Calculated properties

| compound | case | functional | remark | energy referenced to the wurtzite polymorph [meV per formula unit] |
|---|---|---|---|---|
| (Zn, Hf)-codoped AlN in the rocksalt structure (8.33% and 8.33% of cation sites, respectively) | zero stress, one Al40Zn4Hf4N48 special quasirandom structure (SQS) | DFT-r2SCAN | the same calculation in r2SCAN+rVV10 missed its lab check | 329.4 |